We ran r2SCAN+rVV10 on the reaction O-H* + Si(nPr)Cl3 → O-Si(nPr)Cl2* + HCl (Si(nPr)Cl3 = trichloro(propyl)silane) on OH-terminated amorphous HfO$_2$ (6.7 OH nm⁻²) (1.19 nm² cell) (remark: this method missed its lab check on barriers; a higher saddle may lie on the way; includes a rearrangement of the surface; one patch of a glass that a learned potential made; other bonds change too; the saddle may be that of another motion) and found that its reaction barrier from the adsorbed state is 0.42 eV. We ran r2SCAN+rVV10 on H2 adsorbed on TiN(111), with a full layer of O in the places of the next N, and H on one O in three, carrying the product of O-H* + MoCp2H2 → O-MoH(C5H5)2* + H2 (0.93 nm² cell) (remark: the precursor's own reaction is doubtful; the reference surface relaxed to a lower form) and found that its shortest H–O distance between the molecule and the surface (H in the molecule, O in the surface) is 2.53 angstrom and its net charge of the adsorbed molecule by Bader charge analysis is -0.01 e.